We ran r²SCAN on orthorhombic RhMo₃B₃ in Cmcm and found that its Rh-site Vzz is 0.67 ×10²¹ V/m² and its asymmetry parameter of the electric field gradient at Rh is 0.41. We ran r²SCAN on TiCu2Al3 in Cmmm and found that its Ti-site Vzz is -0.83 ×10²¹ V/m², its asymmetry parameter of the electric field gradient at Ti is 0.36, its magnitude of e²qQ/h at the Ti site is 4.96 MHz, its highest-frequency Ti NQR line is 1.05 MHz, its Cu-site Vzz is 1.51 ×10²¹ V/m² and its asymmetry parameter of the electric field gradient at Cu is 0.32. When monoclinic NbTe₃O₉ in Cc is calculated with r²SCAN, the Nb-site Vzz is -5.20 ×10²¹ V/m², the asymmetry parameter of the electric field gradient at Nb is 0.22, the magnitude of e²qQ/h at the Nb site is 40.2 MHz and the highest-frequency Nb NQR line is 6.68 MHz. When tetragonal CuCs₂I₂Br₄ in I4/mmm is calculated with r2SCAN+rVV10, the Cs-site Vzz is 2.67 ×10²¹ V/m², the asymmetry parameter of the electric field gradient at Cs is 0.00, the magnitude of e²qQ/h at the Cs site is 0.221 MHz, the highest-frequency Cs NQR line is 0.047 MHz, the Cu-site Vzz is -0.52 ×10²¹ V/m² and the asymmetry parameter of the electric field gradient at Cu is 0.00. When orthorhombic Ru₃Cr in Pmm2 is calculated with r²SCAN, the Cr-site Vzz is -0.94 ×10²¹ V/m², the asymmetry parameter of the electric field gradient at Cr is 0.82, the magnitude of e²qQ/h at the Cr site is 3.42 MHz and the highest-frequency Cr NQR line is 1.89 MHz. We ran r²SCAN on monoclinic Mo₂Er₂C₃ in C2/m and found that its Mo-site Vzz is -18.0 ×10²¹ V/m², its asymmetry parameter of the electric field gradient at Mo is 0.35, its magnitude of e²qQ/h at the Mo site is 9.58 MHz and its highest-frequency Mo NQR line is 2.81 MHz. We ran r²SCAN on C14 Mn₂Nb and found that its Nb-site Vzz is -3.31 ×10²¹ V/m², its asymmetry parameter of the electric field gradient at Nb is 0.72, its magnitude of e²qQ/h at the Nb site is 25.6 MHz and its highest-frequency Nb NQR line is 4.09 MHz. We ran r2SCAN+U+rVV10 on Cs2AgVBr6 in Fm-3m and found that its V-site Vzz is 6.97 ×10²¹ V/m², its asymmetry parameter of the electric field gradient at V is 0.00, its magnitude of e²qQ/h at the V site is 8.76 MHz, its highest-frequency V NQR line is 1.88 MHz, its Br-site Vzz is 26.7 ×10²¹ V/m² and its asymmetry parameter of the electric field gradient at Br is 0.15. We ran r2SCAN+rVV10 on orthorhombic CrLiK₂Se₄ in Fddd and found that its Se-site Vzz is -9.16 ×10²¹ V/m² and its asymmetry parameter of the electric field gradient at Se is 0.83. We ran r²SCAN on tetragonal PaLaPbO₂ in I4mm and found that its O-site Vzz is -0.66 ×10²¹ V/m², its asymmetry parameter of the electric field gradient at O is 0.65, its magnitude of e²qQ/h at the O site is 0.411 MHz and its highest-frequency O NQR line is 0.115 MHz. We ran r2SCAN+rVV10 on monoclinic C₁₂H₁₂O₆P₂ in P2₁/c and found that its P-site Vzz is -3.18 ×10²¹ V/m² and its asymmetry parameter of the electric field gradient at P is 0.79. When monoclinic CsBaSiO₄H in P2₁ is calculated with r²SCAN, the Si-site Vzz is 3.21 ×10²¹ V/m² and the asymmetry parameter of the electric field gradient at Si is 0.39. We ran r²SCAN on Hf2AlSi in Amm2 and found that its Al-site Vzz is 0.75 ×10²¹ V/m², its asymmetry parameter of the electric field gradient at Al is 0.29, its magnitude of e²qQ/h at the Al site is 2.64 MHz, its highest-frequency Al NQR line is 0.780 MHz, its Si-site Vzz is -0.59 ×10²¹ V/m² and its asymmetry parameter of the electric field gradient at Si is 0.33. When Rb2SnBrCl5 in I4mm is calculated with r2SCAN+rVV10, the Rb-site Vzz is -0.50 ×10²¹ V/m², the asymmetry parameter of the electric field gradient at Rb is 0.00, the magnitude of e²qQ/h at the Rb site is 1.61 MHz, the highest-frequency Rb NQR line is 0.804 MHz, the Sn-site Vzz is -0.38 ×10²¹ V/m² and the asymmetry parameter of the electric field gradient at Sn is 0.00. We ran r²SCAN on tetragonal PdRhRu in P4/nmm and found that its Pd-site Vzz is 0.27 ×10²¹ V/m², its asymmetry parameter of the electric field gradient at Pd is 0.00, its magnitude of e²qQ/h at the Pd site is 4.31 MHz and its highest-frequency Pd NQR line is 1.29 MHz. We ran r2SCAN+rVV10 on monoclinic CeCaNa₂Te₄ in P2/m and found that its Ca-site Vzz is 0.39 ×10²¹ V/m², its asymmetry parameter of the electric field gradient at Ca is 0.01, its magnitude of e²qQ/h at the Ca site is 0.387 MHz and its highest-frequency Ca NQR line is 0.083 MHz.